Mg8NiIn2 (space group Immm) | r2SCAN | V/N: 21.0 Å³/atom
orthorhombic intermetallic Pd₈InGa₂ (space group Immm) | r2SCAN | Fermi-level DOS projected onto Pd 4d orbitals (per eV per Pd atom): 0.22 | Fermi-level DOS projected onto In 5s orbitals (per eV per In atom): 0.10 | Fermi-level DOS projected onto In 5p orbitals (per eV per In atom): 0.22 | Fermi-level DOS projected onto Ga 4s orbitals (per eV per Ga atom): 0.071 | Fermi-level DOS projected onto Ga 4p orbitals (per eV per Ga atom): 0.31
Ca2Ag3Zn4In (space group P-4m2) | r2SCAN | volume-normalized absorption cross section of a small nanosphere in water (400–700 nm): 28 μm²/μm³ | volume-normalized absorption cross section of a small nanosphere in water (700–1350 nm): 2.5 μm²/μm³
C8H3Cl2FN2 (space group P21/c) | r2SCAN+rVV10 | V/N: 12.0 Å³/atom
rhombohedral intermetallic Rh₄Zn₃Sn (space group R3̄m) | r2SCAN | Fermi-level density of states: 0.30 per eV per atom
NH6AsO4 (space group I-42d) | r2SCAN shifted to the HSE06 gap | threshold energy for direct absorption of 1 per micrometer: 6.53 eV | theoretical offset of the absorption onset above the band gap: 0.35 eV | threshold energy for direct absorption of 10 per micrometer: 7.13 eV | coefficient of direct absorption for 589 nm light: 0.00 per μm | ideal solar cell efficiency for a 0.5 μm thick absorber with direct absorption only: 0.0 %
1T-zirconium diselenide (space group P3̄m1) | r2SCAN+rVV10 | avg. Bader charge (Zr): 2.03 e | avg. Bader charge (Se): -1.02 e
tetragonal ordered ScRh₂Ga₀.₅Al₀.₅ (space group P4/mmm) | r2SCAN | Im ε_inter at ħω = 0.5 eV: 51 | Im ε_inter at ħω = 0.75 eV: 52 | Im ε_inter at ħω = 1 eV: 42 | Im ε_inter at ħω = 1.25 eV: 32 | Im ε_inter at ħω = 1.5 eV: 26 | Im ε_inter at ħω = 2 eV: 18